Calculated properties

| Compound | Case | Method | Remark | log k (base 10, s⁻¹) referenced to the adsorbed state, T = 800 °C | log k (base 10, s⁻¹) referenced to the adsorbed state, T = 1000 °C |
|---|---|---|---|---|---|
| otherwise H-covered Si(001)-2×1 with rebonded SB steps | reaction Ge2H6(g) → Ge2H5* + H* (dissociative adsorption) at two neighbouring rebonded atoms at a step's foot (bare Si and bare Si), 4.73 nm² cell | transition-state theory on r2SCAN+rVV10 | this method missed its lab check on barriers; the saddle may be that of another motion | 12.0 | 12.0 |